DFT results

formula & space group & functional & result \\
\hline
thallium iron oxide TlFeO3 & R3c & r2SCAN+U & largest atomic moment 3.95 μB; magnetisation 0.00 T; lead of parallel spins over the best other order -188 meV per magnetic atom \\
Mo$_5$Si$_2$ & No. 2 & r2SCAN & volume 14.6 Å³ per atom \\
Ir$_2$YO$_6$ & No. 162 & r2SCAN & density 8.43 g/cm³; energy above competing phases 70 meV/atom; cohesive energy 5.59 eV/atom \\
Chevrel-phase Mo$_3$CoS$_4$ & No. 2 & PBEsol & density 6.21 g/cm³; energy above competing phases 98 meV/atom; states at Fermi level 0.44 per eV per atom \\
Zr$_5$C$_4$Sb & No. 194 & r2SCAN & density 6.94 g/cm³; energy above competing phases 3 meV/atom; cohesive energy 7.11 eV/atom; states at Fermi level 0.19 per eV per atom \\
Ca$_3$GeS$_5$ & No. 62 & r2SCAN & density 2.82 g/cm³; cohesive energy 4.45 eV/atom \\
TiBaCs$_2$Se$_5$ & No. 62 & rev-vdW-DF2 & formation energy -1.27 eV per atom \\
Ni3Ga2Sb4 & P21/c & r2SCAN+rVV10 & calculated band gap 0.00 eV \\
Sc$_2$CaSrO$_5$ & No. 11 & r2SCAN & volume 13.0 Å³ per atom \\
Ni$_2$La$_2$O$_5$ & No. 15 & r2SCAN+U & largest atomic moment 1.62 μB; magnetisation 0.00 T; lead of parallel spins over the best other order -25 meV per magnetic atom \\
Sn$_2$AlCuAs$_4$ & No. 82 & HSE06 with spin-orbit coupling & excess of the least direct gap over the band gap by HSE06 with spin-orbit coupling 0.00 eV; narrowing of HSE06's band gap by spin-orbit coupling 0.10 eV \\
Ni$_4$TiP$_2$ & No. 136 & r2SCAN & calculated band gap 0.00 eV \\
WSnRaO$_6$ & No. 14 & r2SCAN & volume 14.7 Å³ per atom \\
SnSr$_3$OSe$_4$ & No. 205 & r2SCAN & volume 27.0 Å³ per atom \\
V4Si & Pmn21 & r2SCAN & volume 13.0 Å³ per atom \\
IrCr$_6$ScTe$_{12}$ & No. 162 & r2SCAN & density 6.73 g/cm³; energy above competing phases 49 meV/atom; cohesive energy 3.48 eV/atom; states at Fermi level 0.36 per eV per atom \\
MgAl2TiO6 & P63mc & r2SCAN & volume 9.9 Å³ per atom \\
TaCN3 & R-3 & r2SCAN+rVV10 & calculated band gap 1.31 eV \\
PtCo$_2$S$_3$ & No. 164 & r2SCAN+rVV10 & density 7.42 g/cm³; energy above competing phases 122 meV/atom; cohesive energy 4.61 eV/atom; states at Fermi level 0.29 per eV per atom \\
NiCrGdSmSi$_4$ & No. 59 & r2SCAN & density 6.36 g/cm³; energy above competing phases 5 meV/atom; states at Fermi level 0.27 per eV per atom \\
Mo$_2$SrO$_5$ & No. 66 & r2SCAN & formation energy -2.42 eV per atom \\
MoNbO$_2$ & No. 6 & r2SCAN & volume 12.7 Å³ per atom \\
Sc$_2$O$_5$Se & No. 2 & r2SCAN+rVV10 & volume 13.1 Å³ per atom \\
Ba4Be4Si19 & P-43n & r2SCAN & formation energy -0.18 eV per atom \\
MoTiO4F2 & Pc & r2SCAN+rVV10 & shear modulus 46 GPa; Young's modulus 99 GPa \\
Fe$_4$Ge$_3$ & No. 164 & r2SCAN & volume 14.0 Å³ per atom \\
MgCa$_2$O$_3$ & No. 164 & HSE06 & calculated band gap 5.73 eV \\
CoBiGeO$_5$ & No. 55 & r2SCAN+U+rVV10 & net magnetic moment 0.00 μB per atom \\
Ca2Fe3O7 & P21 & r2SCAN & gain of the lowest order found, collinear or not, over the try's own 28.2 meV per magnetic atom; gain of a non-collinear order with the crystal held 0.0 meV per magnetic atom; gain of a non-collinear order over the lowest collinear one 0.0 meV per magnetic atom; gain of a non-coplanar order over the lowest flat or collinear one 0.0 meV per magnetic atom; lead of the lowest order, collinear or not, over parallel spins 209 meV per magnetic atom; magnetisation with spins free to turn 0.00 T \\
Rh3F4 & P1 & r2SCAN & formation energy -1.31 eV per atom \\
CsRb$_4$GeO$_3$N$_2$H$_3$ & No. 2 & G0W0@r2SCAN, before the exciton & calculated band gap by G0W0, before the exciton 3.91 eV \\
CoNiKSe$_2$ & No. 21 & r2SCAN & shear modulus 20 GPa; Young's modulus 51 GPa \\